{"formula": "wurtzite Al0.67Sc0.33N with Be on 4.17% of the cation sites and O on 4.17% of the anion sites", "case": "stress-free, one quasi-random Al30Sc16Be2N46O2 cell", "xc": "r²SCAN+rVV10", "remark": "this method missed its lab check", "kt² [%]": 22.3}